Task: estimate the harmonic transition-state theory on RPBE//rev-vdW-DF2 result for the reaction Ti(N(CH3)2)2Cl2* → Ti(N(CH3)2)Cl2* + N(CH3)2* on Al-terminated Al3Ti(110) precovered with 5.0 C2H5 per nm² (1.4 nm² cell) (remark: the barrier may be too high, as the path starts above the reactants' lowest state; the saddle has no imaginary mode on a rigid slab; the program warned about an electronic state; the layer rearranges into a higher form than its reference, and a lower one may exist; may be too fast, as any rise to the separated fragments isn't counted).
Answer: log10 of the reactive sticking probability at 300 °C, assuming no blocking by the layer -45.9

Q: What does harmonic transition-state theory on r2SCAN+rVV10//rev-vdW-DF2 give for HCOOH* → CHOH* + O* on Ir(211) precovered with 1.8 CH2CHCH2/nm² (slab area 1.09 × 10⁻¹⁴ cm² per cell) (remark: the same calculation in rev-vdW-DF2 missed its lab check on clean surfaces' barriers; any barrier to entering the layer is left out)?
A: The log10 of the reactive sticking probability at 300 °C, assuming no blocking by the layer is -0.4.

Q: What does harmonic transition-state theory on optB88-vdW//rev-vdW-DF2 give for the reaction Si2Cl6* → SiCl2SiCl3* + Cl* on Ni-terminated δ-Ni2Si(100) (axes b < a < c) precovered with 3.8 Cl per nm² (1.05 nm² cell) (remark: the same calculation in rev-vdW-DF2 missed its lab check on clean surfaces' barriers; the layer rearranges into a higher form than its reference, and a lower one may exist; any barrier to entering the layer is left out; DFT didn't follow the whole path; may be too fast, as any rise to the separated fragments isn't counted)?
A: The log10 of the reactive sticking probability at 300 °C, assuming no blocking by the layer is 0.0.

Task: estimate the harmonic transition-state theory on RPBE//rev-vdW-DF2 result for the reaction CH3CH2I* → C2H5* + I* on Ru(0001) precovered with 4.9 C2H5 per nm² (slab area 1.02 × 10⁻¹⁴ cm² per cell) (remark: the layer has a lower arrangement that the search missed; the program warned about an electronic state; the search may have missed a lower arrangement of the layer; any barrier to entering the layer is left out).
Answer: log10 of the reactive sticking probability at 300 °C, assuming no blocking by the layer -13.7

Task: estimate the harmonic transition-state theory on optB88-vdW//rev-vdW-DF2 result for the reaction Si2H6* → SiH3SiH2* + H* on Mo(321) precovered with 5.4 Si per nm² (1.11 nm² cell) (remark: the same calculation in rev-vdW-DF2 missed its lab check on clean surfaces' barriers).
Answer: log10 γ at 300 °C, γ = reaction probability per gas-surface collision 0.0

Q: What does harmonic transition-state theory on r2SCAN+rVV10//rev-vdW-DF2 give for the reaction IrCl(CO)3* → Ir(CO)3* + Cl* on Si-terminated IrSi(011) (axes b < a < c) precovered with 7.6 Cl per nm² (slab area 1.57 × 10⁻¹⁴ cm² per cell) (remark: the same calculation in rev-vdW-DF2 missed its lab check on clean surfaces' barriers; the barrier may be far too high, as the path may not begin at the reactant's lowest pose; the layer rearranges into a higher form than its reference, and a lower one may exist; may be too fast, as any rise to the separated fragments isn't counted)?
A: The log10 of the reactive sticking probability at 300 °C, assuming no blocking by the layer is -5.2.

Task: estimate the harmonic transition-state theory on rev-vdW-DF2 result for the reaction AlCl3* → AlCl2* + Cl* on Al/Sc-terminated Al3Sc(111) precovered with 2.5 (MeCp) per nm² (slab area 2.03 × 10⁻¹⁴ cm² per cell) (remark: this method missed its lab check on clean surfaces' barriers; the saddle has no imaginary mode on a rigid slab; the surface itself rearranges; the layer rearranges into a higher form than its reference, and a lower one may exist; may include a further rebuilding of the surface; may be too fast, as any rise to the separated fragments isn't counted).
Answer: log10 of the reactive sticking probability at 300 °C, assuming no blocking by the layer 0.0

Task: estimate the harmonic transition-state theory on RPBE//rev-vdW-DF2 result for the reaction Rh(CH2CHCHCH2)(Cp)* → Rh(CH2CHCHCH)(Cp)* + H* on Rh(111) precovered with 5.7 NH per nm² (1.57 nm² cell) (remark: may be too fast, as any rise to the separated fragments isn't counted).
Answer: log10 of the reactive sticking probability at 300 °C, assuming no blocking by the layer -27.4

Task: estimate the harmonic transition-state theory on RPBE//rev-vdW-DF2 result for the conversion of adsorbed Cu(acac)2 into adsorbed Cu(acac) plus adsorbed acac on Al-terminated θ-CuAl2(001) covered beforehand with 3.8 CH3 per nm² (1.83 nm² cell, acac: acetylacetonate) (remark: the surface itself rearranges; the search may have missed a lower arrangement of the layer; may be too fast, as any rise to the separated fragments isn't counted).
Answer: log10 of the reactive sticking probability at 300 °C, assuming no blocking by the layer -1.3

Q: What does harmonic transition-state theory on rev-vdW-DF2 give for the reaction NiCp(NO)* → Ni(Cp)* + NO* on Si-terminated NiSi2(111) precovered with 5.2 I per nm² (slab area 1.15 × 10⁻¹⁴ cm² per cell) (remark: this method missed its lab check on clean surfaces' barriers; may be too fast, as any rise to the separated fragments isn't counted)?
A: The log10 of the reactive sticking probability at 300 °C, assuming no blocking by the layer is -2.9.

Q: What does harmonic transition-state theory on optB88-vdW//rev-vdW-DF2 give for the Al(CH3)2–H bond-breaking step AlH(CH3)2* → Al(CH3)2* + H* on Al-terminated RuAl(100) with 11.2 CO nm⁻² preadsorbed (slab area 1.07 × 10⁻¹⁴ cm² per cell) (remark: the same calculation in rev-vdW-DF2 missed its lab check on clean surfaces' barriers; the surface itself rearranges; the layer rearranges into a higher form than its reference, and a lower one may exist)?
A: The log10 of the reactive sticking probability at 300 °C, assuming no blocking by the layer is -20.0.

Q: What does harmonic transition-state theory on r2SCAN+rVV10//rev-vdW-DF2 give for the reaction Ti(C6H6)2* → Ti(cyclo[CCHCHCHCHCH])(C6H6)* + H* on Si-terminated C54-TiSi2(111) precovered with 8.8 Cl per nm² (slab area 1.82 × 10⁻¹⁴ cm² per cell) (remark: the same calculation in rev-vdW-DF2 missed its lab check on clean surfaces' barriers; the layer has a lower arrangement that the search missed; the barrier may be far too high, as the path may not begin at the reactant's lowest pose; the surface itself rearranges; the layer rearranges into a higher form than its reference, and a lower one may exist; may include a further rebuilding of the surface; any barrier to entering the layer is left out; only an estimate, as no saddle converged; may be too fast, as any rise to the separated fragments isn't counted)?
A: The log10 of the reactive sticking probability at 300 °C, assuming no blocking by the layer is -0.4.